First-principles data

Pt2GeSi (Pmn21) (+3% biaxial strain in the (001) plane) was studied in PBE, where its unit cell dimension a equals 3.765 Å, its unit-cell edge length b equals 5.978 Å, its lattice parameter c equals 5.898 Å, its crystal density equals 12.28 g cm⁻³, its mean NN distance equals 2.486 Å and its distance from silicon to the closest atom in its first coordination shell equals 2.438 Å.

CaF₂ (P4₂/mnm, tetragonal) was studied in SCAN (remark: doubtful: it includes the strain energy of another functional's geometry), where its relative energy vs. the Pnma polymorph equals 59.41 meV/atom.

Within rev-vdW-DF2, PbSiCSn (Pmm2) is found to have a D(E) averaged from about 0.2 eV below to about 0.2 eV above E_F of 0.297 states/eV per atom.

InAl₅PAs₅ (Cm, monoclinic) was studied in MACE-MPA-0 (machine-learned potential), where its softest optical mode frequency at q = 0 (negative if unstable) equals 60.55 cm-1.

Within PBEsol, Sr₂SnTiO₆ (I4/m, tetragonal) is found to have a softest optical mode frequency at q = 0 (negative if unstable) of -37.80 cm-1.

Within PBE, HgMgSeTe (R3m, rhombohedral) is found to have an elastic stiffness coefficient c33 of 59.25 GPa, an elastic stiffness coefficient c44 of 11.28 GPa, a VRH Poisson's ratio of 0.338, an aggregate compressional wave velocity V_P of 3.151 km s⁻¹, a transverse elastic wave velocity in the polycrystal of 1.560 km s⁻¹ and a Debye temperature Θ_D from the average sound velocity of 164.4 K.

Fe (Im3̄m, cubic) ((001) in-plane biaxial strain of -0.8%) was studied in r2SCAN, where its D(E) averaged from about 0.2 eV below to about 0.2 eV above E_F equals 0.879 states/eV per atom, its Fermi velocity averaged over the Fermi surface equals 3.919 10⁵ m/s, its spin polarisation in the vicinity of the Fermi level equals 10.59 % and its largest local spin magnetic moment μ_spin equals 2.377 μB. Experimentally, unstrained Fe (Im-3m) has an ordered moment of 2.18 μB (for Fe, spin moment, 3d plus 4s, neutron diffraction).

Within SevenNet-l3i5 (machine-learned potential), WTaAl₁₀ (P312, trigonal) is found to have a softest optical mode frequency at q = 0 (negative if unstable) of 75.20 cm-1.

TiTa₂MoCo₈ (P3m1, trigonal) was studied in MACE-MPA-0 (machine-learned potential) (remark: without LO-TO splitting), where its highest Γ-point phonon frequency equals 324 cm-1.

AsVSe₄ (P6̄m2, hexagonal) (cell parameters taken from SbVSe₄) was studied in PBE+D3(BJ), where its magnetic moment per atom equals 0.16 Bohr magnetons per atom.

InGaAsSb (Pmm2) (-1.2% biaxial strain in the (001) plane) was studied in PBE (remark: without LO-TO splitting), where its highest Γ-point phonon frequency equals 218 cm-1.

Within PBEsol, vacancy-ordered double perovskite Cs₂TeCl₆ ((001) in-plane biaxial strain of +2%) is found to have a ΔE vs. the undeformed cell of 1.305 meV/atom and a ⟨σ_∥⟩ (tension positive) of 0.315 GPa.